First-principles data

[r2SCAN] S at the Σ3 symmetric tilt GB (coherent twin, plane (112), axis [11̄0]) in bcc W, replacing W, 2.71 solute atoms per nm²: minimum S-W internuclear distance = 2.45 angstrom, Bader charge on the sulfur solute = -1.07 e, dilation normal to the GB plane relative to the clean GB = -0.08 angstrom